DFT results

tetragonal MoSi2(110) surface (Mo/Si-terminated) containing one As-on-Mo point defect 2.3 Å deep, As does not stay on-site when relaxed
functional: BEEF-vdW on rescaled rev-vdW-DF2 geometries
remark: the same calculation in rev-vdW-DF2 missed its lab check on pure metals; metastable, as a structure with a displaced host atom lies lower
substitution energy E_sub with AsH3 gas minus 3/2 H2 as the As reservoir and solid Mo as the Mo reservoir: 3.55 eV
seg. energy (ref. like site at depth 4.6 Å, negative favors this site): -0.99 eV

H-for-O substitution in a metal-insulator-metal structure of orthorhombic Hf0.5Zr0.5O2 with TiN(111) contacts, distance to the outermost electrode plane 0.9 Å, interface 1, neighbours: 3 Ti, 1 Zr, sheet density 6.3×10¹³ cm⁻²
functional: PBEsol
remark: one site in one model; not checked against measurements
defect formation energy, E_F set by the metal electrode, μ from the total energies of the H2 and O2 molecules: 4.66 eV

H-covered GaN(0001), strained by −1.5% in its plane, reaction H* + H* → H2(g) (recombinative desorption) at two neighbouring top atoms (Ga-H and Ga-H), θ_H = 0.75 ML, cell area 1.02 nm²
functional: transition-state theory on HSE06-D3(BJ)//r2SCAN+rVV10
remark: r2SCAN+rVV10 missed its lab check on barriers
log10 of the rate coefficient for crossing the barrier, in s⁻¹, at 700 °C: 0.4
log10 of the rate coefficient for crossing the barrier, in s⁻¹, at 900 °C: 2.9
log10 of the rate coefficient for crossing the barrier, in s⁻¹, at 1100 °C: 4.6

clean Cu(111) compared with amorphous SiO2 with an OH density of 4.1 nm⁻², initial uptake of pentakis(dimethylamido)tantalum after the inhibitor butanethiol (100 Pa; a full layer wherever it stays), precursor partial pressure 10 Pa
functional: transition-state theory on optB88-vdW//r2SCAN+rVV10 (no better than guessing on published processes)
remark: r2SCAN+rVV10 missed its lab check on sticking probabilities; first steps on ideal surfaces, not a film's selectivity; one patch of a glass that a learned potential made; the limits are for a further step that takes 1 s or no time; the slab has a lower form; this approach missed its lab check on selectivity; uptake on Cu(111) is rough
lower bound on log10 of the ratio of uptake rates, Cu(111) to SiO2, at 150 °C: -39.8
lower bound on log10 of the ratio of uptake rates, Cu(111) to SiO2, at 250 °C: -35.8
log10(uptake rate on Cu(111) / uptake rate on SiO2) at 150 °C, upper limit: -29.1
log10(uptake rate on Cu(111) / uptake rate on SiO2) at 250 °C, upper limit: -24.6

SiH2I2 on hydroxylated h-La2O3(0001) (10.0 OH/nm²), coverage 0.83 per nm², reacted: split into SiH2I (on O) and I (on La), 1 I-Si bond opened
functional: ωB97M-V//r2SCAN+rVV10
remark: not checked against measurements; one of several forms of this termination; the surface is metastable, as it has a lower form; other products may be lower
reactive adsorption energy from the gas (negative if exothermic): -3.30 eV

non-crystalline Al2O3 with 7.2 surface OH groups per square nanometer, reaction O-H* + Mo(NMe2)4 → O-Mo(NMe2)3* + HNMe2 (Mo(NMe2)4 = tetrakis(dimethylamido)molybdenum), surface cell area 1.11 nm², p = 10 Pa
functional: transition-state theory on r2SCAN+rVV10
remark: this method missed its lab check on sticking probabilities; a lower path may exist; a lower, reacted state exists; a structure isn't fully relaxed; one patch of a glass that a learned potential made; the slab has a lower form
Arrhenius activation energy at 250 °C, relative to the adsorbed state: 0.17 eV
log10 of the first-order pre-exponential factor for reaction of the adsorbed species in s⁻¹ at 250 °C: 12.6
log10 of the rate constant from the adsorbed state in s⁻¹ at 250 °C: 11.0
decadic logarithm of the reverse reaction rate constant, k in s⁻¹, at 250 °C: 11.7
log10 of the fraction of impinging molecules that react at 250 °C: 0.0

nitrogen at a Σ5 coincidence-site-lattice symmetric tilt boundary in fcc Cu, (210) plane and [001] tilt axis, GB solute coverage = 1.17 atoms nm⁻²
functional: PBEsol
remark: the same calculation in r2SCAN missed its lab check
most negative segregation energy among the sites, from the most stable site in bulk Cu (negative = attractive): -0.75 eV

amorphous HfO2 with 6.7 F/nm², ligand transfer F* + AlCl(CH3)2 → CH3* + AlFCl(CH3), which hands CH3 to a top Hf atom (originally bonded to 5 F and 1 O), 1.19 nm² supercell
functional: RPBE//r2SCAN+rVV10
remark: r2SCAN+rVV10 missed its lab check on barriers; one patch of a glass that a learned potential made; the barrier may be largely the molecule's release from another site; the surface is metastable, as it has a lower form
forward activation barrier starting from the adsorbed reactant: 1.12 eV
transition-state energy relative to the separated reactants: 0.47 eV
reverse activation barrier relative to the adsorbed products: 0.62 eV
highest overall barrier between any state and a later state, with the desorption step counted: 1.12 eV